{"compound": "tetragonal PdBe₃S₄", "space_group": "P4₂/mmc", "method": "HSE06 hybrid DFT", "volume [Å³/atom]": 15.4}
{"compound": "orthorhombic PbICl", "space_group": "Pnma", "method": "rev-vdW-DF2", "volume [Å³/atom]": 30.2}
{"compound": "Ca2Pd3Be", "space_group": "R-3m", "method": "r2SCAN meta-GGA", "volume [Å³/atom]": 17.5}
{"compound": "hexagonal Al₃Hf₄", "space_group": "P6/mmm", "method": "r²SCAN+rVV10", "volume [Å³/atom]": 18.9}